DFT results

crystal & symmetry & system & method & distance of its best site from the core's centre (charge -2) [Å] & excess Voronoi volume of its best site in the clean core (charge -2) [%] \\
\hline
GaSb & F$\bar{4}$3m, No. 216 & Ga vacancy at the Sb-core 30° Shockley partial, Burgers vector 1/6⟨112⟩, line along ⟨110⟩, glide plane (111), core structure: glide set, with its core atoms paired along the line, one defect per 17.3 Å of line & r²SCAN & 2.4 & 7.0 \\